Computed values

Calculations on Ba2SnOS3 (Immm) with PBEsol yield an incompressibility of 64 GPa.
With PBEsol, we obtain for BiSnAg₂Au (P3m1) a cell volume per atom of 23.5 Å3/atom.
Calculations on HfLu₂SrO₆ (R3̄) with MACE-MPA-0+D3(BJ) (machine-learned potential) yield a cell volume per atom of 14.8 Å3/atom.
Calculations on Al₂Mn₂Ba (I4/mmm) with MACE-MPA-0 (machine-learned potential) (remark: doubtful: it relaxed to a cell whose proportions differ from the given one's by over 8%) yield a formation enthalpy of 0.08 eV per atom.
Calculations on C4H20Cl6Ir2O6 (P-1) with LDA yield a calculated E_gap of 1.90 eV.
With PBEsol, we obtain for AlB2-type chromium diboride (+3% biaxial strain in the (0001) plane, other dimensions held) an orbital moment of the most magnetic element of -0.023 Bohr magnetons, an E_strained − E_unstrained of 29.79 meV/atom and an average in-plane stress (tensile positive) of 20.32 GPa.
With r²SCAN, we obtain for Li₆AuCu₃ (C2) a formation enthalpy of -0.12 eV per atom.
Calculations on Au3In (Pmmn) (+2.25% biaxial strain in the (001) plane, other dimensions held) with vdW-DF-cx yield a calculated E_gap of 0.00 eV.